Calculated properties

[revTPSS] Y3Ir2AgIn3 in P-62m: DOS within ~0.2 eV of EF = 0.624 states/eV per atom
[PBEsol] Ti2Ag3 in Cmcm: DOS within ~0.2 eV of EF = 0.673 states/eV per atom, spin polarisation near the Fermi level = 16.82 %, highest spin magnetic moment among all atomic sites = 0.804 Bohr magnetons
[r2SCAN] SrAu2In2 in P4/nmm: DOS within ~0.2 eV of EF = 0.444 states/eV per atom
[r2SCAN] TiNi2Al in Fm-3m: DOS within ~0.2 eV of EF = 0.818 states/eV per atom, mean Fermi speed = 3.046 10⁵ m/s
[rev-vdW-DF2] ZrTi5AlAs2 in Amm2, on the lattice of Hf5ZrAlAs2: DOS within ~0.2 eV of EF = 0.550 states/eV per atom
[PBEsol] LiSmPd2P2 in P-3m1, +2.4% uniaxial strain along [1-100], other dimensions held: DOS within ~0.2 eV of EF = 1.709 states/eV per atom, spin polarisation near the Fermi level = 71.54 %, highest spin magnetic moment among all atomic sites = 5.325 Bohr magnetons, E_strained − E_unstrained = 5.255 meV/atom, stress along the uniaxial loading direction (positive for tension) = 4.383 GPa
[LDA] V3AlN in Cmcm, on the lattice of V3GaN: DOS within ~0.2 eV of EF = 0.837 states/eV per atom
[TM] SbSe in Imm2, -4.5% biaxial strain in the (010) plane: DOS within ~0.2 eV of EF = 0.110 states/eV per atom